DFT results

Formula; System; Method; Remark; Stable charge state q for any EF in the a-InGa3Zn2O8 gap [e]
Ge on Ga's site near the interface of amorphous HfO2 on amorphous InGa3Zn2O8; 0.6 Å into the amorphous InGa3Zn2O8 from interface 2, at a site bonded to 4 O; r²SCAN; "one site in one model; shallow levels aren't counted; includes a wider rearrangement of the stack"; 1